Calculated properties

At the r²SCAN+rVV10 level, Ca3SnTe4 (P4/mmm) shows a band centre from the valence band top (filled shells, Te 5p) of -2.57 eV.
According to r²SCAN+rVV10, In1 Mn1 S5 Sn2 (P21) has a band centre from the valence band top (filled shells, Sn 5s) of -6.11 eV, an electrons per atom (filled shells, Sn 5p) of 1.8, an electrons per atom (filled shells, S 3p) of 4.6 and a band centre from the valence band top (filled shells, S 3p) of -3.16 eV.